Formula & Space group & Theory & Result \\
\hline
V2CaO4 & C222_1, #20 & r2SCAN & mean local plus induced spin moment per V atom 1.87 μB \\
KSbTeSe & P3m1, #156 & r²SCAN+rVV10 & electron mass m* in the basal (ab) plane 0.13 m0; electron effective mass me* along the c direction 1.0 m0 \\